Q: What does r2SCAN meta-GGA give for Al3NdPt [I4mm]?
A: The volume is 20 A^3/atom.

Task: estimate the r2SCAN meta-GGA result for the (001) surface of HfNiAu [Pnma] (no spin).
Answer: E_surf 1.9 J/m2

Task: estimate the r2SCAN meta-GGA result for FeNi4 [I4/m].
Answer: elongation of the equilibrium crystal shape 1, flatness of the Wulff construction 1.002, weighted surface energy of the Wulff shape 2.27 J/m2, energy of formation for a particle 5 nanometres in size 0.136 eV atom⁻¹ and sphericity of the Wulff shape 0.93

Task: estimate the HSE06+D3 result for KMgP [P4/nmm].
Answer: calculated energy band gap 2.9 eV

Task: estimate the r²SCAN+rVV10 result for the Li2PdSb (110) surface [F-43m].
Answer: E_surf 0.9 J/m2

Q: What does r2SCAN meta-GGA give for the O2PbY2 (101) surface [I4/mmm]?
A: The work function φ is 3.3 eV.

Task: estimate the r²SCAN+U result for FeNaO6Se2 [Pna21].
Answer: site magnetic moment (max.) 4.02 μ_B, μ_0M 0.00 T and E(lowest non-FM order) − E(FM) -18 meV per magnetic atom

Task: estimate the the study of a defect in HSE06 (in r²SCAN's lattice) result for Fe on Ge's site in Ge3N4 [P31c].
Answer: donor level below the CBM (HSE06) 3.69 eV, HSE06 defect acceptor level above the VBM 0.96 eV and ionisation energy of the defect's deepest level with respect to the nearer band edge (HSE06) 0.96 eV

Task: estimate the r2SCAN meta-GGA result for a neutral Si vacancy in Al4SiC4 [P63mc] (Si-rich).
Answer: formation enthalpy 6.8 eV

Task: estimate the an optimally tuned hybrid (PBE-based) result for HgMgS4Zn2 [I-42m].
Answer: tuned short-range Fock exchange fraction α 29.5 % and Wannier function spread (tuning orbital) 3.48 Å²

Q: What does DFT-LDA give for B2V3 [P4/mbm]?
A: The K_0 is 289 GPa.

Task: estimate the r2SCAN meta-GGA result for the N3ScTi2 (010) surface [Immm].
Answer: work function φ 2.5 eV

Task: estimate the r²SCAN+D4 result for MoS8W3 [P-6m2].
Answer: rigidity modulus 40 GPa and Young modulus 98 GPa

Q: What does r²SCAN+rVV10 give for Ba3CaGe2 [P21/m]?
A: The K_0 is 29 GPa.

Task: estimate the r2SCAN meta-GGA result for the (111) surface of ScNb2Si2 [P4/mbm].
Answer: work function φ 4.2 eV

Q: What does r2SCAN meta-GGA give for B4NbW2 [Immm]?
A: The rigidity modulus is 220 GPa and the Young modulus is 542 GPa.

Q: What does r²SCAN+rVV10 give for Ba3O5Ti [I4/mcm]?
A: The K_0 is 80 GPa.

Q: What does r2SCAN meta-GGA give for AgBa2O4Y [P4/mmm]?
A: The volume is 20 A^3/atom.

Q: What does r2SCAN meta-GGA give for a neutral Cr vacancy in NiCr2O4 [I41md] (Cr-rich)?
A: The formation enthalpy is 5.8 eV.

Task: estimate the r2SCAN meta-GGA result for the (102) surface of Cu2InGaSe4 [I-4].
Answer: E_surf 0.5 J/m2

Task: estimate the RPBE result for the Ni7PdSi8 (-111) surface [P-1].
Answer: N adsorption energy (RPBE) -0.13 eV

Q: What does r2SCAN meta-GGA give for Pt7Ti [I4/mmm]?
A: The K_0 is 260 GPa.

Task: estimate the r2SCAN meta-GGA result for the (203) surface of Ti4TaIr [P4/mmm].
Answer: work function φ 3.8 eV

Task: estimate the r²SCAN+rVV10 result for Hf7O16Zr [P1].
Answer: net magnetic moment μ 0.0 μ_B/atom